First-principles data

formula, space group, functional, result
BaCa2Zn3, P4/mmm, r²SCAN, closest Ca–Zn contact distance 3.12 Å; closest Ba–Zn contact distance 3.54 Å
Zr5Zn3In, "P63/mcm, No. 193", r²SCAN, plasma frequency ωp 2.04 eV; Fermi velocity vF (rms) 2.06 ×10⁵ m/s; product of electrical resistivity ρ and carrier mean free path λ 28.0 ×10⁻¹⁶ Ω m²; lowest plasma frequency ωp 1.45 eV; maximum plasma frequency 2.88 eV; resistivity–mean free path product along the best axis 14.8 ×10⁻¹⁶ Ω m²
Rb4Np3ZrS8, "R-3m, No. 166", r2SCAN+rVV10, atomic volume 27.2 Å^3/atom
Y3ZrN4, "Cmmm, No. 65", r²SCAN, "L* (CIELAB colour) 39; CIELAB a* (+ red, − green) -9; b* coordinate in CIELAB colour space -25; CIELAB chroma C* 27"